Calculated properties

crystal & symmetry & case & theory & remark & result \\
\hline
Rb$_2$O (rubidium monoxide) & - & (10$\bar{1}$0) surface slab, about 14 Å thick, with sodium in place of the outermost rubidium & DFT (PBEsol) & - & electron affinity (EA) 2.52 eV \\
LaHfNO$_2$ & #24 & $\mathrm{P_{N}}$ center, 1/6 substitution & DFT (r2SCAN) & doubtful & energy of substitution 2.60 eV \\